Calculations on an O atom (bonded to 1 In and 2 Ga; 3.82 Å from the defect) at an O vacancy holding two H (charge +2; as one H on metal and a hydroxyl; the missing O was bonded to 2 In and 1 Zn; nearest metals In at 2.1 Å, Zn at 2.1 Å, In at 2.2 Å, Ga at 2.9 Å and Zn at 3.4 Å) in a-InGaZnO4 obtained at a quenching rate of 3 K ps⁻¹ with r2SCAN (remark: such values missed their lab check; a learned potential made the glass) yield a quadrupole coupling C_Q of ¹⁷O of 4.85 MHz and a field-gradient asymmetry η of 0.32.